Calculations on H2 adsorbed on a full inhibitor layer of acetic acid (bound by AcOH → C2H3O2* + ½ H2; 5.2 per nm²) on bare c-TaN(100) (distorted) (A = 1.54 nm² per cell) with r2SCAN+rVV10 (remark: the ideal slab's distortion is peculiar to this cell) yield a dipole moment change per cell upon adsorption (positive end outward = positive) of -0.02 e Å, a ΔΦ of 0.03 eV, a zero-point energy (ZPE) contribution to the adsorption energy of 0.08 eV and a ΔS_ads^harm at 250 °C, 1 bar of -90 J/(mol K).

Calculations on tris(cyclopentadienyl)lanthanum adsorbed on amorphous HfO2 with 6.7 OH/nm² (A = 1.19 nm² per cell) with r2SCAN+rVV10 (remark: one patch of a glass that a learned potential made) yield a dipole moment change per cell upon adsorption (positive end outward = positive) of -0.51 e Å, a zero-point energy (ZPE) contribution to the adsorption energy of 0.03 eV and a ΔS_ads^harm at 250 °C, 1 bar of -206 J/(mol K).

Calculations on bis(ethylcyclopentadienyl)ruthenium adsorbed on pristine Cu(100) (A = 1.01 nm² per cell) with r2SCAN+rVV10 (remark: crowded by its periodic images) yield a dipole moment change per cell upon adsorption (positive end outward = positive) of 0.63 e Å, a ΔΦ of -1.15 eV, a zero-point energy (ZPE) contribution to the adsorption energy of -0.04 eV and a ΔS_ads^harm at 250 °C, 1 bar of -176 J/(mol K).

With r2SCAN+rVV10, we obtain for H2 adsorbed on amorphous MoO3 with 4.1 OH per nm² (a model of molybdenum's native oxide), carrying the product of O-H* + Ru(EtCp)2 → O-Ru(EtCp)* + EtCpH (A = 1.46 nm² per cell) (remark: one patch of a glass that a learned potential made; the reference surface relaxed to a lower form) a dipole moment change per cell upon adsorption (positive end outward = positive) of 0.00 e Å, a zero-point energy (ZPE) contribution to the adsorption energy of 0.05 eV and a ΔS_ads^harm at 250 °C, 1 bar of -69 J/(mol K).

Calculations on bis(cyclopentadienyl)ruthenium adsorbed on Si-H/NH-terminated β-Si3N4(0001) (6.0 and 6.0 nm⁻², respectively) (A = 1.50 nm² per cell) with r2SCAN+rVV10 yield a dipole moment change per cell upon adsorption (positive end outward = positive) of 0.16 e Å, a zero-point energy (ZPE) contribution to the adsorption energy of 0.03 eV and a ΔS_ads^harm at 250 °C, 1 bar of -166 J/(mol K).

Calculations on H2 adsorbed on a full inhibitor layer of butyl(dimethylamino)dimethylsilane (bound by SiMe2(nBu)(NMe2) + H* → SiC6H15* + C2H7N; 2.1 per nm²) on amorphous SiO2 with 4.1 OH per nm² (1.45 nm² cell) with r2SCAN+rVV10 (remark: one patch of a glass that a learned potential made; the slab has a lower form) yield a dipole moment change per cell upon adsorption (positive end outward = positive) of 0.00 e Å, a zero-point energy (ZPE) contribution to the adsorption energy of 0.10 eV and a ΔS_ads^harm at 250 °C, 1 bar of -97 J/(mol K).

With r2SCAN+rVV10, we obtain for tetrakis(ethylmethylamido)hafnium adsorbed on OH-terminated disordered RuO2 layer on Ru(0001) at 3.8 OH/nm², modelling native ruthenium oxide (A = 1.57 nm² per cell) (remark: a lower, reacted state exists; includes a change of the surface's moments; includes a rearrangement of the surface; one patch of a glass that a learned potential made) a dipole moment change per cell upon adsorption (positive end outward = positive) of 0.86 e Å, a ΔΦ of -0.99 eV, a zero-point energy (ZPE) contribution to the adsorption energy of 0.05 eV and a ΔS_ads^harm at 250 °C, 1 bar of -276 J/(mol K).

Calculations on H2 adsorbed on amorphous Ta2O5 surface with an OH density of 4.7 nm⁻² and chemisorbed O-MoO2(acac)* formed when MoO2(acac)2 reacts at O-H* and releases Hacac (A = 1.27 nm² per cell) with r2SCAN+rVV10 (remark: one patch of a glass that a learned potential made; the precursor's own reaction is doubtful; the reference surface relaxed to a lower form; the slab has a lower form) yield a dipole moment change per cell upon adsorption (positive end outward = positive) of 0.01 e Å, a zero-point energy (ZPE) contribution to the adsorption energy of 0.07 eV and a ΔS_ads^harm at 250 °C, 1 bar of -82 J/(mol K).

With r2SCAN+rVV10, we obtain for NH3 adsorbed on a full inhibitor layer of aniline (bound by aniline → C6H6N* + ½ H2; 2.7 per nm²) on bare W(110) (1.48 nm² cell) (remark: includes a rearrangement of the surface) a dipole moment change per cell upon adsorption (positive end outward = positive) of 0.15 e Å, a ΔΦ of -0.18 eV, a zero-point energy (ZPE) contribution to the adsorption energy of 0.12 eV and a ΔS_ads^harm at 250 °C, 1 bar of -154 J/(mol K).

With r2SCAN+rVV10, we obtain for MoO2Cl2 adsorbed on 2×1 reconstruction of the Si0.5Ge0.5 (100) surface terminated with one hydrogen per dimerized atom (A = 1.22 nm² per cell) (remark: one random arrangement of the alloy) a dipole moment change per cell upon adsorption (positive end outward = positive) of -0.07 e Å, a zero-point energy (ZPE) contribution to the adsorption energy of 0.01 eV and a ΔS_ads^harm at 250 °C, 1 bar of -164 J/(mol K).

Calculations on H2 adsorbed on AlN(0001), with NH2 on three in four of the top Al atoms and NH3 on the rest, carrying the product of Ru(PhEt)(Et-chd) → Ru(PhEt)* + Et-chd (A = 1.00 nm² per cell) with r2SCAN+rVV10 (remark: includes a rearrangement of the surface; the polar slab has an unscreened field; the precursor's own reaction is doubtful) yield a dipole moment change per cell upon adsorption (positive end outward = positive) of 0.06 e Å, a zero-point energy (ZPE) contribution to the adsorption energy of 0.08 eV and a ΔS_ads^harm at 250 °C, 1 bar of -62 J/(mol K).

With r2SCAN+rVV10, we obtain for H2 adsorbed on Cu2O(100) with 5.6 bridging OH per nm² (a model of copper's native oxide), carrying the product of O-H* + MoF6 → O-MoF5* + HF (1.43 nm² cell) (remark: the precursor's own reaction is doubtful) a dipole moment change per cell upon adsorption (positive end outward = positive) of -0.03 e Å, a zero-point energy (ZPE) contribution to the adsorption energy of 0.05 eV and a ΔS_ads^harm at 250 °C, 1 bar of -68 J/(mol K).